{"formula": "Ga2Sc3YN6", "sg": "P2/m", "case": "cell parameters taken from YSc3In2N6", "xc": "WC", "computed band gap [eV]": 0.38}
{"formula": "In3Cd3P3Se2S", "sg": "Cm", "case": "at a pressure of 0.5 GPa", "xc": "HSE", "computed band gap [eV]": 1.46}
{"formula": "PdRh", "sg": "P-3m1", "xc": "LDA", "computed band gap [eV]": 0.00}
{"formula": "GaAl3P2Bi2", "sg": "R3m", "case": "+1.5% biaxial strain in the (0001) plane", "xc": "HSE", "computed band gap [eV]": 0.00}
{"formula": "ZnMg3Ge2O8", "sg": "Cm", "xc": "HSE", "computed band gap [eV]": 4.50}
{"formula": "AlPt4Ti", "sg": "Cmmm", "case": "cell parameters taken from TiCu4Al", "xc": "r2SCAN+SOC", "computed band gap [eV]": 0.00}
{"formula": "MgBa2S2Br2", "sg": "I4/mmm", "case": "ε_biax = +2% in the (100) plane", "xc": "r2SCAN+D3(BJ)", "computed band gap [eV]": 2.84}
{"formula": "CuAgCaSi2", "sg": "I-4m2", "xc": "GGA-PBEsol", "computed band gap [eV]": 0.00}
{"formula": "CrB3", "sg": "R-3m", "xc": "GGA-PBEsol", "computed band gap [eV]": 0.00}
{"formula": "Ag4KCs3O4", "sg": "P1", "xc": "GGA-PBEsol", "computed band gap [eV]": 1.54}
{"formula": "MnSr2O2Cl2", "sg": "I4/mmm", "xc": "HSE", "computed band gap [eV]": 1.40}
{"formula": "BaLaN", "sg": "P4/nmm", "xc": "HSE12s", "computed band gap [eV]": 0.00}